With DFT (r2SCAN), we obtain for Nb5SiB2 (space group I4/mcm) a resistivity times mean free path along worst axis of 23.0 ×10⁻¹⁶ Ω m².
Calculations on Mg4Se3S (space group No. 221) with DFT (r2SCAN) yield an elastic constant (C11) of 130 GPa, an elastic constant (C12) of 38.5 GPa and an elastic constant (C44) of 50.9 GPa.
Calculations on ScFe2BP (space group No. 107) with DFT (r2SCAN) yield a states at the Fermi level per eV per atom of its element (Sc 3d) of 0.46, a states at the Fermi level per eV per atom of its element (Fe 3d) of 0.56, a states at the Fermi level per eV per atom of its element (B 2p) of 0.23 and a states at the Fermi level per eV per atom of its element (P 3p) of 0.10.
With DFT (r2SCAN), we obtain for Pd2Ag4Au3 (space group No. 12) a states at the Fermi level of 0.27 per eV per atom.
With DFT (r2SCAN), we obtain for CaRuIrAs2 (space group No. 119) an energy of formation of -0.70 eV/atom.
Calculations on Y5Mg13Zn5 (space group No. 63) with DFT (r2SCAN) yield a states at the Fermi level per eV per atom of its element (Y 4d) of 1.14 and a states at the Fermi level per eV per atom of its element (Zn 3d) of 0.008.
With DFT (r2SCAN), we obtain for Cr4Mn5Al (space group No. 123) a permittivity at 633 nm (ε1) of 4.9 and a permittivity at 633 nm (ε2) of 13.
Calculations on K2Cu3US5 (space group No. 63) with DFT (r2SCAN) yield a net moment of 0.00 μB/atom.
With DFT (r2SCAN), we obtain for MgAu2Zn2Ga2 (space group C2/m) a wavelength (dip in reflectance) of 650 nm and a reflectance (dip in reflectance) of 59 %.
Calculations on NaCoVSe3 (space group No. 11) with DFT (r2SCAN) yield a quadrupole coupling size (Co) of 35.8 MHz, a highest NQR line (Co) of 7.07 MHz, a field gradient Vzz (V) of -5.43 ×10²¹ V/m², a field gradient's asymmetry (V) of 0.50, a quadrupole coupling size (V) of 6.82 MHz and a highest NQR line (V) of 1.42 MHz.
Calculations on Ba2TiO3(TeO3) (space group R3) with DFT (r2SCAN) yield a r2SCAN gap without the coupling of 2.71 eV.
Calculations on Ba2Ca3Si4 (space group No. 12) with DFT (r2SCAN) yield a volume of 29.6 Å³/atom.
Calculations on TlLaP2S6 (space group P21/c) with r2SCAN+rVV10 yield a calculated least direct gap with spin-orbit coupling of 2.89 eV.
With r2SCAN+rVV10 shifted to the HSE06 gap, we obtain for CsLaGeS4 (space group No. 11) a refractive index at long wavelengths of 2.19, an electronic permittivity of 4.78, a refractive index at 589 nm of 2.28, a birefringence at long wavelengths of 0.076, a birefringence at 589 nm of 0.096 and a Abbe number of 18.
With DFT (r2SCAN), we obtain for CrCo5Al4 (space group No. 123) an interband ε2 (3 eV) of 18 and an interband ε2 (5 eV) of 8.9.
With DFT (r2SCAN), we obtain for CaMgTi2O6 (space group No. 15) a mean electron mass of 16.00 m_e.